Q: What does HSE06 give for the (11-20) surface of AuGa (P63/mmc) (5.8 Å film)?
A: The electronic density of states near the Fermi level (within about 0.2 eV) is 0.377 states/eV per atom.

Q: What does HSE06 give for a (1 0 0)-oriented surface of In₃Al₂P₅ (C2/m) (16.2 Å thin film) (remark: doubtful: it includes the strain energy of another functional's geometry)?
A: The E_surf is 0.74 J/m².

Q: What does r2SCAN give for MgPd2Zn (P4/mmm)?
A: The lattice parameter a is 2.967 Å and the c is 6.729 Å.

Q: What does PBE0 give for SrCaScAgTe₄ (P2/m)?
A: The computed bandgap energy is 1.75 eV.

Q: What does r2SCAN+rVV10+SOC give for Sr₂Pd₄CuSi₃ (P4̄m2)?
A: The electronic density of states near the Fermi level (within about 0.4 eV) is 0.485 states/eV per atom.

Task: estimate the HSE06 result for a (101̄0)-oriented surface of MgCu₅ (R32) (6.5 Å thin film).
Answer: work function Φ 3.75 eV

Q: What does PET-OMat-S (machine-learned potential) give for the neutral Y vacancy in YPtZnAl₂ (I4mm) (25-atom host supercell, chemical potentials taken from the elemental phases)?
A: The defect formation energy is 3.55 eV.

Task: estimate the r2SCAN+D3(BJ) result for a 2D slab of WVS₄ (Pmma) (1-layer).
Answer: electronic density of states near the Fermi level (within about 0.2 eV) 0.439 states/eV per atom

Q: What does SevenNet-0 (machine-learned potential) give for the neutral Sr vacancy in Sr₂TiTaO₆ (Fm3̄m) (30-atom host supercell, chemical potentials taken from the elemental phases)?
A: The defect formation energy is 2.37 eV.

Q: What does HSE06 give for a (112̄0)-oriented surface of CdZn₂S₃ (R3m) (7.8 Å thin film)?
A: The computed bandgap energy is 3.28 eV.

Q: What does r2SCAN+rVV10 give for a (0 0 1)-oriented surface of Co₂Pt₂Ni₅ (C2/m) (10.8 Å thin film) (remark: doubtful: it includes the strain energy of another functional's geometry)?
A: The E_surf is 2.57 J/m².

Q: What does TASK give for a (110)-oriented slab of SrCaSn (with a thickness of about 11 Å)?
A: The VBM depth below vacuum is 3.02 eV.

Task: estimate the PBEsol+D3 result for Ge substituting for In (site 3 of 4) in In4TeS3 (Pm) (12.5% Ge).
Answer: computed energy gap between occupied and unoccupied states 0.000 eV

Q: What does rVV10 give for a sheet of gamma-InSe (R3m) (2 layers)?
A: The computed minimum direct band gap is 0.812 eV.
Measurements on bulk InSe (rhombohedral, R3m) find a smallest direct gap of 1.35 eV.

Task: estimate the PET-OMat-S (machine-learned potential) result for Li substituting for Ni (site 1 of 2) in CoPt3Ni2Si6 (P4mm) (1 in 8).
Answer: substitution energy E_sub 1.14 eV

Q: What does r2SCAN give for GaScO₃ (R3c)?
A: The E_f is -2.95 eV atom⁻¹.